First-principles data

Compound & Space group & Case & Functional & Remark & net spin magnetisation per cell [Bohr magnetons] \\
\hline
rhombohedral GaFe & R$\bar{3}$m, No. 166 & Ru on the Fe site (site 1 of 3), site fraction 1/13 & HSE & doubtful & 32.09 \\